DFT results

Compound; Case; Theory; Remark; Result
bare (111)-oriented aluminum surface; "Mo atom (in C6MoO5; bonded to 6 C) of reacted Mo(CO)6 (split into C6MoO5 (on Al) and O (on Al)), adsorbate coverage of 0.91 per nm²"; PBEsol ΔSCF on r2SCAN+rVV10 geometries; "not checked against measurements; other products may be lower; less sure for a transition metal in a compound"; core-level Mo 3d5/2 binding-energy shift (relative to Mo bonded to 6 C in gaseous hexacarbonylmolybdenum, after adding the adsorbate-free surface's work function) -2.75 eV
bare (100)-oriented germanium surface with asymmetric dimers in a primitive (2×2) pattern; Mo atom (bonded to O and 4 Cl) of intact adsorbed MoOCl4, adsorbate coverage of 0.78 per nm²; PBEsol ΔSCF on r2SCAN+rVV10 geometries; "not checked against measurements; at best metastable, as a reacted form is lower; less sure, as electrons probably drifted into a level that the hole pulls down; less sure for a transition metal in a compound"; core-level Mo 3d5/2 binding-energy shift (relative to Mo bonded to O and 4 Cl in gaseous MoOCl4) -4.80 eV
fluorinated rutile-type SnO2(110) with 4.7 F/nm² in on-top sites and 4.7 F/nm² in bridge sites; "Mo atom (in Cl2MoO2; bonded to 2 O and 2 Cl, and to 2 F of the surface) of reacted MoO2Cl2 (turned into Cl2FMoO2 (with F from the slab, on F and Sn)), adsorbate coverage of 0.78 per nm²"; r2SCAN ΔSCF on r2SCAN+rVV10 geometries; "not checked against measurements; other products may be lower; less sure for a transition metal in a compound"; "core-level Mo 3d5/2 binding-energy shift (relative to Mo bonded to 2 O and 2 Cl in gaseous MoO2Cl2) -0.22 eV; initial-state part of the Mo 3d5/2 shift (relative to Mo bonded to 2 O and 2 Cl in gaseous MoO2Cl2) 1.23 eV; final-state (screening) part of the Mo 3d5/2 shift (relative to Mo bonded to 2 O and 2 Cl in gaseous MoO2Cl2) -1.45 eV"
clean In2O3(111) (bixbyite, space group Ia-3); "Mo atom (in F5Mo; bonded to 5 F, and to O of the surface) of reacted MoF6 (split into F5MoO (with O from the slab, on In) and F (on In)), adsorbate coverage of 0.56 per nm²"; HSE06 ΔSCF on r2SCAN+rVV10 geometries; "not checked against measurements; other products may be lower; less sure, as electrons probably drifted into a level that the hole pulls down; less sure for a transition metal in a compound"; core-level Mo 3d5/2 binding-energy shift (relative to Mo bonded to 6 F in gaseous MoF6) -4.62 eV
hydroxylated α-cristobalite SiO2(101) (single silanols, 4.9 OH/nm²); "Mo atom (in Cl3HMoO2; bonded to 2 O and 3 Cl, and to O of the surface) of the adsorbed product of the step O-MoCl4* + H2O2 → O-MoCl3(OOH)* + HCl (earlier: MoCl5 binds at O-H and loses Cl as HCl), adsorbate coverage of 0.61 per nm²"; r2SCAN ΔSCF on r2SCAN+rVV10 geometries; "not checked against measurements; the product may have lower forms; about the mean of a spin-split line; functionals disagree widely; less sure for a transition metal in a compound"; "core-level Mo 3d5/2 binding-energy shift (relative to Mo bonded to 6 C in gaseous hexacarbonylmolybdenum) 3.43 eV; initial-state part of the Mo 3d5/2 shift (relative to Mo bonded to 6 C in gaseous hexacarbonylmolybdenum) 3.92 eV; final-state (screening) part of the Mo 3d5/2 shift (relative to Mo bonded to 6 C in gaseous hexacarbonylmolybdenum) -0.49 eV"
hydrogen-passivated Si(100)-2×1 surface with a single H on every dimer atom; Mo atom (bonded to O and 4 Cl) of intact adsorbed MoOCl4, adsorbate coverage of 0.85 per nm²; r2SCAN ΔSCF on r2SCAN+rVV10 geometries; "not checked against measurements; partly dissociated, with a bond stretched by over 18%; at best metastable, as a reacted form is lower; a bond of the surface opens; less sure, as electrons probably drifted into a level that the hole pulls down; about the mean of a spin-split line; less sure for a transition metal in a compound"; "core-level Mo 3d5/2 binding-energy shift (relative to Mo bonded to O and 4 Cl in gaseous MoOCl4) -4.91 eV; final-state (screening) part of the Mo 3d5/2 shift (relative to Mo bonded to O and 4 Cl in gaseous MoOCl4) -1.49 eV"
bare Pt(111); "Mo atom (in F5Mo; bonded to 5 F, and to Pt of the surface) of the adsorbed product of the step MoF6 → MoF5* + F*, coverage 0.94 per nm²"; PBEsol ΔSCF on r2SCAN+rVV10 geometries; "not checked against measurements; the program warned about the relaxation's electronic state; the product may have lower forms; less sure for a transition metal in a compound"; core-level Mo 3d5/2 binding-energy shift (relative to Mo bonded to 6 F in gaseous MoF6, after adding the adsorbate-free surface's work function) -6.08 eV
bare (110)-oriented molybdenum surface; "surface Mo atom (bonded to 10 Mo, and to 2 C and Ru of the adsorbate; 0.1 Å above the adsorbate-free surface's top heavy atom) beside intact adsorbed (benzene)(1,3-cyclohexadiene)ruthenium, adsorbate coverage of 0.89 per nm²"; PBEsol ΔSCF on r2SCAN+rVV10 geometries; "its lab check passed, but had no case like this; partly dissociated, with a bond stretched by over 18%"; core-level Mo 3d5/2 binding-energy shift (relative to the substrate's own line) -0.10 eV